Simulation summary

Task: estimate the r2SCAN meta-GGA result for orthorhombic RbPtO<sub>2</sub> (Cmcm, #63).
Answer: average Bader volume per Rb atom 27.3 Å3, average Bader volume per Pt atom 24.3 Å3 and average Bader volume per O atom 15.6 Å3